the third transition state in the aqueous oxidation of the Ga-P bond of Ga(OH)2(H2O)-PH2 (a cluster model of GaP) by H2O2, no further explicit waters, etchant at 1 mol/L, multistep oxidation; at this point: P-O forms, Ga-P breaks, O-O breaks and H transfer
functional: B3LYP-D4/C-PCM
Ga-P distance (bond to the leaving group): 2.896 Å
magnitude of the imaginary frequency: 562 cm-1